Calculated properties

[r²SCAN] (110)-oriented tetragonal intermetallic PdPt4 surface [I4/m, #87]: γ_surf = 2.0 J m⁻²